Simulation summary

Crystal & Space group & Case & Functional & Remark & Effective mass of electrons [m_e] \\
\hline
Zr$_4$Y$_3$LaO$_{14}$ & R-3m & - & PW91 & - & 0.76 \\
W$_2$Se$_3$Te & Pmn2$_1$ & - & r²SCAN & doubtful & 0.63 \\
lead zirconate titanate 50/50 (Pb$_2$ZrTiO$_6$) & Amm2 & - & PBE & doubtful & 0.52 \\
Mo$_2$W$_2$Se$_3$STe$_4$ & - & two-dimensional crystal & PBEsol & - & 0.51 \\